Calculated properties

formula & space group & theory & result \\
\hline
potassium erbium tin sulfide K$_{3}$Er$_{3}$SnS$_{8}$ & R$\bar{3}$m, No. 166 & r2SCAN+rVV10 & formation energy -1.8 eV per atom \\
orthorhombic Zn$_{2}$PdCaGe & Imm2 & r²SCAN & absorption of a small sphere in water (400 to 700 nm) 27 μm²/μm³; absorption of a small sphere in water (700 to 1350 nm) 5.9 μm²/μm³ \\
monoclinic CuN$_{4}$H$_{12}$I$_{4}$ & C2/m & r2SCAN+rVV10 & elastic constant (C11) 20.3 GPa; elastic constant (C12) 13.6 GPa; elastic constant (C13) 10.6 GPa; elastic constant (C22) 25.2 GPa; elastic constant (C23) 1.4 GPa; elastic constant (C33) 44.2 GPa \\
orthorhombic Ga$_{2}$PdSrGe & Imm2 & r²SCAN & quadrupole coupling size (Pd) 53.8 MHz; highest NQR line (Pd) 16.1 MHz; field gradient Vzz (Ge) -3.81 ×10²¹ V/m²; field gradient's asymmetry (Ge) 0.88; quadrupole coupling size (Ge) 18.0 MHz; highest NQR line (Ge) 2.81 MHz \\
orthorhombic ZnCu$_{2}$O$_{3}$ & Pmmn & r²SCAN & bulk over shear modulus 2.28; longitudinal sound speed 5.08 km/s; transverse sound speed 2.67 km/s; mean sound speed 2.99 km/s; Debye temperature 410 K; minimum lattice thermal conductivity 1.2 W/(m K) \\
La6Ag5Zn & Immm & r²SCAN & colour CIELAB (L*) 79; colour CIELAB (a*) -6; colour CIELAB (b*) 6; colour CIELAB (C*) 8 \\
orthorhombic Cu$_{8}$Rh$_{3}$Sr$_{3}$ & Immm & r²SCAN & unscreened plasma energy of free electrons 2.47 eV; least unscreened plasma energy over polarisations 2.01 eV; lowest plasmon 8.15 eV; plasmonic quality −ε1/ε2 at 633 nm 0.20; sunlight absorbed by an opaque piece 43 %; daylight through a 10 nm film 29 % \\
Pb2CrF6 & P-1 & r2SCAN+U & computed least direct gap 2.65 eV; computed band gap with spin-orbit coupling 2.28 eV \\